DFT results

With RPBE//rev-vdW-DF2, we obtain for the reaction RuCl2(CO)3* → RuCl(CO)3* + Cl* on Ru(0001) (remark: it probably has a faster way to split; further bonds break past the saddle) an activation barrier from the adsorbed reactant of 0.01 eV and an energy of the transition state relative to the gas-phase reactant of -2.68 eV. Calculations on the elementary step CH₃CH(CH₃)OH* + * → CH₃C(CH₃)OH* + H* on Ni(111) with rev-vdW-DF2 (remark: this method missed its lab check) yield an activation barrier from the adsorbed reactant of 0.91 eV and an energy of the transition state relative to the gas-phase reactant of 0.19 eV. Calculations on CH₂OH* → HCHO* + H* on the Si-terminated (101̄1) surface of hexagonal MoSi₂ with rev-vdW-DF2 (remark: this method missed its lab check; the surface itself rearranges) yield an activation barrier from the adsorbed reactant of 0.69 eV. Calculations on the reaction SiH3Br* → SiH2Br* + H* on Si-terminated NbSi2(10-12) with optB88-vdW//rev-vdW-DF2 (remark: the same calculation in rev-vdW-DF2 missed its lab check; it probably has a faster way to split; the top lies below the separated reactants or products) yield an activation barrier from the adsorbed reactant of -0.03 eV and an energy of the transition state relative to the gas-phase reactant of -0.88 eV. Calculations on the reaction AlH(N(CH3)2)2* → Al(N(CH3)2)2* + H* on Al-terminated γ-TiAl(110) with rev-vdW-DF2 (remark: this method missed its lab check) yield an activation barrier from the adsorbed reactant of 0.24 eV and an energy of the transition state relative to the gas-phase reactant of -2.62 eV. With RPBE//rev-vdW-DF2, we obtain for Al(CH₃CH(CH₂)CH₃)2(Me-amd)* → Al(CH₃CH(CH₂)CH₃)2* + Me-amd* on the Al/Rh-terminated RhAl(110) surface (Me-amd: N,N'-dimethylacetamidinate) (remark: the reactant is unbound in this method, so this means little; the top lies below the separated reactants or products) an activation barrier from the adsorbed reactant of -0.04 eV. With rev-vdW-DF2, we obtain for Al(CH₃)Cl₂* → Al(CH₃)Cl* + Cl* on Al/Co-terminated CoAl(110) (remark: this method missed its lab check; the saddle is mainly another motion than the bond's breaking) an activation barrier from the adsorbed reactant of 0.01 eV and an energy of the transition state relative to the gas-phase reactant of -1.75 eV. Calculations on the decomposition of Si₂Cl₆* to SiCl₂SiCl₃* + Cl* over silicon-terminated CoSi₂(111) with preadsorbed cobalt (2.7 atoms/nm²) (slab cell with a surface area of 1.12 nm²) with RPBE//rev-vdW-DF2 (remark: DFT didn't follow the whole path; the saddle is mainly another motion than the bond's breaking; the reactant is unbound in this method, so this means little) yield an activation barrier from the adsorbed reactant of 0.11 eV.